DFT results

r2SCAN run on cubic AuAl2 (purple plague) [Fm-3m, #225], H(i) migration, at the highest saddle for diffusion in three dimensions, H next to 2 Al and 2 Au (remark: rough, from a coarse k-mesh) finished: relaxation volume = 3.4 Å³
HSE06 run on wurtzite GaN [P63mc], O on N's site next to interstitial F, in its lowest form at each charge (remark: not checked against measurements) finished: relaxation volume (charge 0) = 8.8 Å³, slope of the formation energy with tensile biaxial strain in the (001) plane (charge 0) = -84 meV/%, slope of the formation energy with tensile strain under uniaxial stress along [100] (charge 0) = -29 meV/%